gas-phase abstraction MoH2Cp2 + CH3 → MoHCp2 + CH4
functional: PW6B95-D3(BJ)//ωB97X-D3(BJ)
remark: the same calculation in ωB97M-V missed its lab check on activation energies
ΔH‡ (298 K, doublet path, vs. separated reactants): 0.8 kJ/mol

gas-phase reaction Se(OEt)2 → Se(OH)(OEt) + C2H4
functional: PBE0-D3(BJ)
remark: not checked against measurements
one-step enthalpic barrier at 298 K: 234.6 kJ/mol
ΔS^‡ for one step at 298 K, 1 bar: 9 J/(mol K)

gas-phase reaction CH2CCHC(CH2)OH → CH2CCHCCH + H2O
functional: r²SCAN+rVV10//PBE0-D3(BJ)
remark: the same calculation in ωB97M-V missed its lab check on main-group barriers
enthalpy barrier at 298 K for one step: 274.3 kJ/mol

the gas-phase reaction HF + cyclo[OSiH2OSiH2OSiH2OSiH2] → HOSiH2OSiH2OSiH2OSiH2F, second reactant: a molecular model of a siloxane ring of four Si; surface modeled: silica
functional: CCSD(T)//ωB97X-D3(BJ)
remark: not checked against measurements
enthalpy of the singlet transition state relative to the separated reactants at 298 K: 76.2 kJ/mol

gas-phase reaction Zr(NMe2)3(OEt) → Zr(NMe2)3(OH) + C2H4
functional: r²SCAN-D4//PBE0-D3(BJ)
remark: not checked against measurements
one-step enthalpic barrier at 298 K: 259.5 kJ/mol

gas-phase reaction SbEt3 + H2O → SbEt2(OH) + C2H6
functional: PBE0-D3(BJ)
remark: not checked against measurements; the barrier from the reactants' complex may be much higher
ΔH‡ (298 K), one step, relative to separated reactants: 173.7 kJ/mol
ΔS_act at 298 K, 1 bar (one step, reactants at infinite separation): -145 J/(mol K)

gas-phase reaction Pt(acac)2 → Pt(acac)(CH3) + CH3C(O)CHCO, acac: acetylacetonate
functional: r²SCAN+rVV10//PBE0-D3(BJ)
remark: the same calculation in ωB97M-V missed its lab check on main-group barriers; the saddle lies below the separated products; a bond opens before this saddle, over an unknown barrier
enthalpy barrier at 298 K for one step: 171.5 kJ/mol

gas-phase reaction Ir(EtCp)(cod) + HF → IrF(cod) + EtCpH, cod: 1,5-cyclooctadiene
functional: ωB97M(2)//PBE0-D3(BJ)
remark: not checked against measurements; the saddle lies below the separated products; the barrier from the reactants' complex may be much higher
ΔH‡ (298 K), one step, relative to separated reactants: 116.9 kJ/mol